DFT results

formula  symmetry  system  theory  remark  result
single N2 molecule in an interstitial position in amorphous InGaZnO4 cooled from the melt at 270 K/ps  -  mean of void-adjacent sites  r2SCAN  a learned potential made the glass; not checked against measurements; a lower hop is often missed; one hop doesn't show how mobile it is  lowest E_m (single N2 hop, q = 0) 1.88 eV
TiSi2 (titanium disilicide)  #63  Rh diffusing by the vacancy mechanism, substituting for Si, with an Si vacancy partner, cell setting a < c < b  r2SCAN  -  Bader charge of Rh in the lowest-energy configuration -1.07 e; magnetic moment of Rh in the lowest-energy state 0 μ_B; defect relaxation volume in the ground state -1.9 Å³; shortest Rh-Si distance in the lowest-energy state 2.46 Å; shortest Rh-Ti distance in the lowest-energy state 2.60 Å